Calculated properties

When the reaction O-TaCl4* + AlMe3 → O-TaMeCl3* + AlMe2Cl (ligand swap with a co-reactant; following O-H* + TaCl5 → O-TaCl4* + HCl; the grafted Ta is bonded to one O and one OH of the surface) on α-cristobalite SiO2(101) surface with a single-silanol density of 4.9 nm⁻² (surface supercell of 1.63 nm²) is calculated with transition-state theory on ωB97M-V//r2SCAN+rVV10 (remark: not checked against measurements; the products lie above the transition state), the log10[k(100 °C)/s⁻¹], starting from the adsorbed state is 9.7, the log10[k(200 °C)/s⁻¹], starting from the adsorbed state is 10.2, the log10[k(300 °C)/s⁻¹], starting from the adsorbed state is 10.5 and the log10[k(400 °C)/s⁻¹], starting from the adsorbed state is 10.7.
When interstitial Al in bixbyite In2O3 (space group Ia-3) (charge +3, no free-carrier scattering) is calculated with HSE06 (partly with r2SCAN force constants) + T-matrix and Boltzmann transport (remark: the same calculation in r2SCAN missed its lab check on dopants that give free carriers; the defect's scattering is probably a little low), the lattice heat conductivity for 1 × 10¹⁷ defects per cubic centimetre at 300 K is 12.7 W/m-K, the lattice thermal conductivity κ_L (300 K, 1e18 defects/cm³) is 12.7 W/m-K, the lattice heat conductivity for 1 × 10¹⁹ defects per cubic centimeter at 300 K is 11.9 W/m-K and the lattice thermal conductivity κ_L (300 K, 1e20 defects/cm³) is 8.43 W/m-K.
We ran r2SCAN+rVV10 on Mg_B in free-standing monolayer h-BN (remark: such values missed their lab check) and found that its (0/+1) level relative to the valence band maximum is -0.30 eV, its defect level ε(+1/0) with respect to the vacuum level is -6.34 eV, its (-1/0) level relative to the valence band maximum is 1.60 eV and its defect level ε(0/-1) with respect to the vacuum level is -4.44 eV.
We ran ωB97X-D3(BJ) on the gas-phase reaction WOF4 + N2H4 → WO(NH2NH)F3 + HF and found that its new W–N bond length in the first product is 1.92 angstrom, its Mayer bond order between the newly bonded W and N atoms in the first product is 1.39, its q_W (Hirshfeld, product 1) is 0.85 e, its distance between the newly bonded H and F atoms in the second product is 0.93 angstrom and its Mayer bond order (MBO) of the newly formed H–F bond in the second product is 0.97.
We ran RPBE//rev-vdW-DF2 on Sc(C2H5)I2 on the mixed aluminum/scandium-terminated Al3Sc (111) surface (remark: the same calculation in rev-vdW-DF2 missed its lab check) and found that its formation energy relative to Sc(s), CH4(g), HI(g) and H2(g) is -2.73 eV.
When the second intermediate in the aqueous cleavage of the Si-O bond of Si(OH)2-O in the ring Si(OH)2O(SiH2O)3 (a cluster model of SiO2) by HF (3 further explicit waters, etchant at 1 mol/L, associative path; at this point: adduct) is calculated with B3LYP-D4/C-PCM, the r(Si–O_leaving) is 1.955 angstrom, the length of the new Si-F bond is 1.683 angstrom and the new bond–leaving group bond angle is 176 degrees.
When the reaction RuCp2 → C10H9Ru* + H* (by C-H scission, on the surface's metal atoms; RuCp2 = bis(cyclopentadienyl)ruthenium) at a full inhibitor layer of pyridine (bound by pyridine → C5H4N* + ½ H2; 4.5 per nm²), less one molecule per cell, on clean (100)-oriented TiN surface (supercell area of 1.78 nm²) is calculated with r2SCAN+rVV10 (remark: not checked against measurements; other bonds change too; the inhibitors move aside, over an unknown barrier), the ΔE_rxn (separated reactants → adsorbed products) is 1.23 eV.
We ran LAK on r2SCAN geometries on a Zn atom (bonded to 5 O; to 4 O without the defect; 3.49 Å from the defect) at an O vacancy (charge 0; the missing O was bonded to 1 In and 2 Ga; nearest metals Ga at 1.6 Å, Ga at 1.6 Å, In at 2.7 Å, Ga at 3.2 Å and Zn at 3.3 Å) in a-In–Ga–Zn–O with cation ratio In:Ga:Zn = 2:1:2 (remark: such values missed their lab check; a learned potential made the glass) and found that its ⁶⁷Zn quadrupole coupling constant (C_Q) is -8.6 MHz.
When rock-salt SnP (space group Fm-3m) (r2SCAN structure) is calculated with PBEsol + Boltzmann transport with a constant mean free path (remark: the same calculation in r2SCAN missed its lab check), the 295 K ordinary Hall coeff. (low field, − for electrons, + for holes) is -2.32 ×10⁻¹⁰ m³/C.
We ran DD-PBE0 on HSE06 geometries on interstitial Zr in diamond cubic Si (space group Fd-3m) (charge +1, spin 3/2, about Td symmetry, nucleus: Si with 4 Si at 2.34 to 2.47 Å and 1 Zr at 2.81 Å, 2.81 Å from the atom with the most spin, mean of 6 alike) and found that its ∫(ρ↑ − ρ↓) dV over the atom's Voronoi cell is 0.142 electrons.
We ran PBEsol on Li and Ta co-doped wurtzite AlN (8.33% and 8.33% of cation sites, respectively) (relaxed lattice parameters and positions (zero stress), one Al40Li4Ta4N48 SQS, no configurational averaging) (remark: the same calculation in r2SCAN+rVV10 missed its lab check) and found that its thickness coupling coefficient kt² is 17.0 %.
When an O atom (neighbours In at 2.05 Å (which has 5 O), In at 2.10 Å (6 O), In at 2.12 Å (6 O)) in a-In–Ga–Zn–O with cation ratio In:Ga:Zn = 5:1:3 (quenched structure 3, no defects, broadening of 1 eV, energy axis shifted so the ZnO peak matches experiment) is calculated with r2SCAN with a full core hole (remark: such values missed their lab check; a learned potential made the glass), the O K-edge XANES onset energy at σ = 0.25 Mb is 531.29 eV, the O K-edge XAS centroid (528–548 eV) is 538.35 eV, the oxygen K-edge absorption peak energy (1st of 3 peaks) is 533.2 eV, the energy of the 2nd of 3 maxima in the oxygen K-edge X-ray absorption spectrum is 536.5 eV and the O K-edge absorption peak energy (3rd of 3 peaks) is 539.1 eV.
When a Si dangling bond (backed by three Si, a model of the Pb1 centre) (charge -1; 0.4 Å into the Si from the interface; nearest its centre are Si at 0.0 Å, Si at 2.3 Å and Si at 2.4 Å) in a stack of SiO2 film on the Si(001) substrate is calculated with PBEsol on HSE06 geometries (remark: atoms' shifts narrowly missed their lab check; one small model of the interface), the defect-induced initial-state ΔE_B(Si 2p) for one atom at a distance of 4.0 Å from the defect center is -0.36 eV and the defect-induced initial-state ΔE_B(Si 2p) for one atom at a distance of 4.1 Å from the defect center is -0.35 eV.
We ran r2SCAN on an N vacancy near the interface of Si3N4 on the polar faces of GaN (in GaN, 1.4 Å from interface 1 (GaN (0001), Ga face, against Si3N4), 4 Ga neighbours) (remark: one site in one model; shallow levels aren't counted) and found that its charge state with minimum formation energy at the GaN VBM is 1 e and its charge state with the lowest formation energy for E_F at the CBM of GaN is 0.00 e.
When the aqueous cleavage of the Mo-O bond of MoO2(OH)-OMoO2OH (a cluster model of MoO3) by NH3 (3 further explicit waters, etchant at 1 mol/L, a path on which the metal first binds the new group) is calculated with ωB97M-V/SMD//B3LYP-D4 (remark: this method missed its lab check; the metal has fewer neighbors than in many solids, so may react far more easily than its film; the metal may hold too few waters; ωB97M-V's barriers on metals are below measured ones; forms with a further bridge, which can be much lower, were left out), the gas-phase electronic contribution to the activation free energy at 25 °C is -2.7 kJ mol⁻¹, the contribution of implicit solvation to the free energy of activation at 25 °C is 83.5 kJ mol⁻¹, the ΔZPE‡ at 25 °C is -11.3 kJ mol⁻¹, the thermal contribution to the activation enthalpy (excluding zero-point energy) at 25 °C is 1.6 kJ mol⁻¹ and the −TΔS‡ at 25 °C is -4.4 kJ mol⁻¹.
When the reaction Al (adatom) + Ga (top layer) → Al (top layer) + Ga (adatom) (an adatom's exchange into the top layer) on bare GaN(11-20) (surface supercell of 1.14 nm²) is calculated with HSE06-D3(BJ)//r2SCAN+rVV10 (remark: not checked against measurements; its electronic state is in doubt), the activation energy is 1.36 eV and the ΔE‡_rev is 3.04 eV.
When the aqueous cleavage of the Si-O bond of Si(CH3)-O at a corner of the cage Si4O6, whose other corners bear H (a cluster model of a low-k organosilicate) by HF2⁻ (explicit solvation by 3 further H2O, 1 mol dm⁻³ etchant, by an associative mechanism) is calculated with ωB97M-V/SMD//B3LYP-D4 (remark: this method missed its lab check), the gas-phase electronic contribution to the activation free energy at 25 °C is -78.8 kJ mol⁻¹, the contribution of implicit solvation to the free energy of activation at 25 °C is 60.0 kJ mol⁻¹, the ΔZPE‡ at 25 °C is 9.1 kJ mol⁻¹, the thermal contribution to the activation enthalpy (excluding zero-point energy) at 25 °C is 1.3 kJ mol⁻¹ and the −TΔS‡ at 25 °C is 53.5 kJ mol⁻¹.
We ran rev-vdW-DF2 on cyclo-C(CC)CHCHC(CO)CHCH adsorbed on Ru(10-11) (remark: this method missed its lab check) and found that its formation energy (gas-phase references: CH4, H2O, H2) is 7.76 eV.
We ran r2SCAN+rVV10 on HfO2 (Pca2₁) doped with Si at 6.25% of the cation sublattice ((111) film, -2% biaxial strain, Hf30Si2O64 SQS cell, homogeneous polarization switching via the tetragonal phase) (remark: this method missed its lab check; the path passes a structure below both polar states; the tetragonal structure is distorted; real films switch at far lower fields) and found that its ideal coercive field from the steepest point of the switching energy profile, forward is 14.4 MV/cm and its backward-switching intrinsic E_c, from the steepest gradient of the energy–polarization path is 14.5 MV/cm.
We ran ωB97M(2)//PBE0-D3(BJ) on the gas-phase reaction W(CO)5(PF3) → W(CO)4(PF3) + CO (remark: this method missed its lab check) and found that its ΔH_diss(298 K) of the bond is 198.9 kJ mol⁻¹.
When the gas-phase dissociation SiHFCl2 → SiHFCl + Cl is calculated with r2SCAN-D4//ωB97X-D3(BJ) (remark: not checked against measurements), the BDE at 0 K is 4.76 eV.
We ran ωB97M-V//ωB97X-D3(BJ) on the gas-phase dissociative ionization e⁻ + BH2(SiMe3) → BH2⁺ + SiMe3 + 2 e⁻ (remark: not checked against measurements) and found that its thermodynamic threshold energy at 0 K is 11.95 eV.
When the reaction Si-O + HBr → Si-Br + H-O of one molecule with one Si-O bond in organosilicate glass (SiCOH) with CH3/Si = 1 (Si22C22O33H66 model) (pre-reactive complex, one typical scissile bond (1.63 Å), attack at Si bearing 3 O and 1 C, leaving-group O attached to 2 Si, angle at O of 148°) is calculated with r2SCAN+rVV10 (remark: the glass is a bond-switching model), the distance of the departing oxygen atom from the attacked silicon atom is 1.63 angstrom, the d(Si–Br) between the attacked atom and the Br from the molecule is 3.96 angstrom, the distance between the Br of the molecule and the transferred H is 1.45 angstrom and the distance d(O–H) between the leaving and transferred atoms is 6.43 angstrom.
We ran r2SCAN + a Boltzmann size-effect model on FeB-type hafnium monosilicide (space group Pnma, No. 62) (monocrystalline with (001) top facet, current flow along [010], zero surface specularity) (remark: not checked against measurements; its bulk resistivity comes from a calculation that missed its lab check) and found that its film resistivity ρ at t = 5 nm, T = 295 K is 36.5 μΩ-cm, its film resistivity ρ at t = 10 nm, T = 295 K is 27.9 μΩ-cm and its film resistivity ρ at t = 20 nm, T = 295 K is 22.7 μΩ-cm.